When Fe2Ni4GeSi (space group P4/mmm) is calculated with DFT (LDA), the net spin moment is 0.64 μB/atom.
We ran DFT-PBEsol on a 2D slab of ordered MoTe₁.₅S₀.₅ (remark: without LO-TO splitting) and found that its top zone-centre optical mode is 379 1/cm.